Computed values

crystal  symmetry  system  functional  remark  net magnetic moment [μB/atom]
FeAl₂B₂  P4/mbm, #127  -  PBEsol+SOC  -  0.0
SrFeSb₂O₆  R3, #146  constrained to the CaFeSb₂O₆ lattice  PBEsol+SOC  -  0.4
LaMnSiN  P4/nmm, #129  uniaxial strain ε = -2.4% along [001]  HSE06  -  0.7
AgCo₄  I4/m, #87  constrained to the IrCo₄ lattice  PBEsol  -  1.3
MgVI₄  P2/m, #10  -  rev-vdW-DF2  -  0.5
Np₂Rh₂Sn  P4/mbm, #127  uniaxial strain ε = +3% along [001]  r2SCAN  -  1.5
MoMn₃Pd₁₂  P4/mmm, #123  under 6 GPa  PBEsol  -  0.8
UPd₂Ga₂  I4/mmm, #139  -  HSE06  -  0.0
MnAl₂TiO₆  R3, #146  under biaxial strain of -1% in the (0001) plane  AM05  not the ground state  0.5
TiVO₄  Cmmm, #65  -  HSE06  -  0.2
CmO2  Fm-3m  -1% biaxial strain in the (111) plane  PBEsol  -  2.0
CoPtPdNi₅  P4/mmm, #123  +1% strain along the [110] axis, no transverse cell relaxation  r2SCAN  -  0.8
MoMnAs  P4/nmm, #129  -  PBEsol  not the ground state  0.9
ErSBr  Pmmn  -  PBE0-1/3  -  1.0
CoAg₅  P4/mmm, #123  -  PBEsol  -  0.3
Ag₂NiPbO₄  P2/m, #10  -  BEEF-vdW  not the ground state  0.2